compound, space group, functional, 300 K effective moment of the f-block ion in the free-ion limit [μ_B]
CeHSe, I41md, the free ion's multiplets, 2.6